First-principles data

1. Ca2Ir2In3Ge [Cm]: DFT (r2SCAN) N(EF) with SOC 0.46 per eV per atom
2. Pb2MnAlO8B2 [No. 14]: r2SCAN+U shifted to the HSE06 gap index of refraction along b at a wavelength of 589 nm 1.96, refractive index at 589 nm in a direction 60° from the a axis 2.05, index of refraction at 589 nm for light polarized 25° from the c-axis 2.12
3. FeGeSbO6 [No. 102]: r2SCAN+U formation energy -1.8 eV/atom
4. CuRhNi [No. 11]: DFT (r2SCAN) formation energy 0.0 eV/atom
5. Ga2Y5Si2 [No. 64]: DFT (r2SCAN) Y-4d N(EF) per eV per Y atom 0.99, Ga-4s N(EF) per eV per Ga atom 0.034, Ga-4p N(EF) per eV per Ga atom 0.80, Si-3p N(EF) per eV per Si atom 0.25
6. MgTi2Pt3 [P4/mmm]: DFT (r2SCAN) σ_abs/V for a small spherical nanoparticle in water at λ = 400–700 nm 17 μm²/μm³, σ_abs/V for a small spherical nanoparticle in water at λ = 700–1350 nm 4.0 μm²/μm³
7. Y10Si17 [No. 44]: DFT (r2SCAN) mean Y Bader volume 15.7 Å³, mean Si Bader volume 22.3 Å³
8. NiTaAs [No. 62]: DFT (r2SCAN) R(450 nm) 46 %, R(550 nm) 48 %, R(633 nm) 49 %, R(650 nm) 50 %
9. InPd2RuSc4 [No. 166]: DFT (r2SCAN) ρλ along the worst axis 13.1 ×10⁻¹⁶ Ω m²
10. TiCrAsO6 [No. 163]: r2SCAN+U distance to the convex hull 84 meV atom⁻¹, crystal density 5.09 g cm⁻³
11. Ag7In4Ga [C2/m]: DFT (r2SCAN) unscreened Drude plasma energy 5.59 eV, lowest bare plasma energy over all polarisations 4.61 eV, lowest volume plasmon energy Ep 9.73 eV, Q_LSP (−ε′/ε″) at 633 nm 0.83, solar-weighted absorptance of an optically thick sample 23 %, visible light transmittance of a 10 nm film 18 %
12. AlMgSr [No. 74]: DFT (r2SCAN) modulus of elasticity in shear 27.4 GPa, modulus of elasticity 66.1 GPa, Poisson's ratio 0.20, crystal density 2.85 g cm⁻³, B 37.2 GPa, A^U 0.14
13. Co3U3Sb4 [No. 220]: DFT (r2SCAN) absolute value of the spin moment μS at the U site (SOC included) 1.85 Bohr magnetons, absolute value of the spin moment μS at the Co site (SOC included) 1.23 Bohr magnetons, net spin magnetisation including spin-orbit coupling 2.75 μB per formula unit
14. MgNi4P3 [P4/mmm]: DFT (r2SCAN) Ni 3d orbital occupancy per atom 8.9, mean energy of the filled nickel 3d states measured from the Fermi level -2.59 eV, P 3p orbital occupancy per atom 4.0, mean energy of the filled phosphorus 3p states measured from the Fermi level -5.53 eV
15. Mn4MgCu3O12 [No. 204]: r2SCAN+U shifted to the HSE06 gap α at 589 nm (direct transitions only) 0.00 per μm, photovoltaic efficiency limit of a 0.5 μm film from direct optical transitions 10.5 %
16. SnCdEu [No. 186]: DFT (r2SCAN) stiffness matrix element C11 98.9 GPa, stiffness matrix element C12 38.6 GPa, stiffness matrix element C13 24.1 GPa, stiffness matrix element C33 61.4 GPa, stiffness matrix element C44 42.0 GPa